Calculated properties

## Ir3Sn7 [Im-3m], geometry optimized at the r²SCAN level
PBEsol + Boltzmann transport with a constant mean free path results
remark: the same calculation in r2SCAN missed its lab check
apparent carrier density 1/(e·abs(⟨RH⟩)) at 295 K: 0.0882 ×10²² cm⁻³
μH(295 K) per nm of mean free path: 8.11 cm²/Vs

## YNiSi [Pnma], r2SCAN structure, axes b < a < c
r2SCAN + spin-orbit coupling + Boltzmann transport with a constant mean free path results
remark: the same calculation in r2SCAN missed its lab check; so anisotropic that a polycrystal's value can lie far from the mean
apparent carrier density 1/(e·abs(⟨RH⟩)) at 295 K: 2.95 ×10²² cm⁻³
μH(295 K) per nm of mean free path: 1.32 cm²/Vs

## PdBe12 [I4/mmm], geometry optimized at the r²SCAN level
r2SCAN + spin-orbit coupling + Boltzmann transport with a constant mean free path results
remark: the same calculation in r2SCAN missed its lab check
apparent carrier density 1/(e·abs(⟨RH⟩)) at 295 K: 2.27 ×10²² cm⁻³
μH(295 K) per nm of mean free path: 1.32 cm²/Vs

## Lu2Ir3Si5 [Ibam], r2SCAN-relaxed structure, c < a < b
r2SCAN + Boltzmann transport with a constant mean free path results
remark: this method missed its lab check; the bands' parts of the mean Hall coefficient nearly cancel, so unequal scattering could change even its sign
apparent carrier density 1/(e·abs(⟨RH⟩)) at 295 K: 1.55 ×10²² cm⁻³
μH(295 K) per nm of mean free path: 1.39 cm²/Vs

## Hf2Pd [Fd-3m], geometry optimized at the r²SCAN level
r2SCAN + Boltzmann transport with a constant mean free path results
remark: this method missed its lab check; it has a gap, or nearly one, in some functional, so may be no metal
apparent carrier density 1/(e·abs(⟨RH⟩)) at 295 K: 1.36 ×10²² cm⁻³
μH(295 K) per nm of mean free path: 2.00 cm²/Vs

## Nb6Zn7 [R-3m], geometry optimized at the r²SCAN level
PBEsol + Boltzmann transport with a constant mean free path results
remark: the same calculation in r2SCAN missed its lab check
apparent carrier density 1/(e·abs(⟨RH⟩)) at 295 K: 1.78 ×10²² cm⁻³
μH(295 K) per nm of mean free path: 1.20 cm²/Vs

## Ta2Se3 [P21/m], r2SCAN-optimized geometry with lattice parameters b < a < c
LAK + Boltzmann transport with a constant mean free path results
remark: the same calculation in r2SCAN missed its lab check; so anisotropic that a polycrystal's value can lie far from the mean
apparent carrier density 1/(e·abs(⟨RH⟩)) at 295 K: 1.21 ×10²² cm⁻³
μH(295 K) per nm of mean free path: 1.32 cm²/Vs

## TiRuSi [Ima2], r2SCAN-relaxed structure, c < a < b
LAK + Boltzmann transport with a constant mean free path results
remark: the same calculation in r2SCAN missed its lab check; so anisotropic that a polycrystal's value can lie far from the mean
apparent carrier density 1/(e·abs(⟨RH⟩)) at 295 K: 2.37 ×10²² cm⁻³
μH(295 K) per nm of mean free path: 0.738 cm²/Vs

## Hf2Ga [I4/mcm], r2SCAN structure
PBEsol + Boltzmann transport with a constant mean free path results
remark: the same calculation in r2SCAN missed its lab check
apparent carrier density 1/(e·abs(⟨RH⟩)) at 295 K: 2.57 ×10²² cm⁻³
μH(295 K) per nm of mean free path: 2.06 cm²/Vs

## PdAl2 [Fm-3m], geometry optimized at the r²SCAN level
PBEsol + Boltzmann transport with a constant mean free path results
remark: the same calculation in r2SCAN missed its lab check
apparent carrier density 1/(e·abs(⟨RH⟩)) at 295 K: 11.9 ×10²² cm⁻³
μH(295 K) per nm of mean free path: 0.667 cm²/Vs

## SrNiSn3 [I4mm], geometry optimized at the r²SCAN level
HSE06 + Boltzmann transport with a constant mean free path results
remark: the same calculation in r2SCAN missed its lab check
apparent carrier density 1/(e·abs(⟨RH⟩)) at 295 K: 9.09 ×10²² cm⁻³
μH(295 K) per nm of mean free path: 0.350 cm²/Vs

## Li2Pt [P6/mmm], geometry optimized at the r²SCAN level
LAK + Boltzmann transport with a constant mean free path results
remark: the same calculation in r2SCAN missed its lab check; the lattice has imaginary phonons at 295 K in one or more functionals; so anisotropic that a polycrystal's value can lie far from the mean
apparent carrier density 1/(e·abs(⟨RH⟩)) at 295 K: 2.21 ×10²² cm⁻³
μH(295 K) per nm of mean free path: 2.09 cm²/Vs